Simulation summary

Compound; System; Functional; Remark; eQV_zz/h for the technetium-99 nucleus [MHz]
tetragonal germania; Tc(Ge), charge +2, spin 1/2, about D2h symmetry, nucleus: Tc with 6 O at 1.88 Å, part of the defect and with the most spin; DD-PBE0 on HSE06 geometries; "not checked against measurements; the sign means little, as η is near 1"; -37.9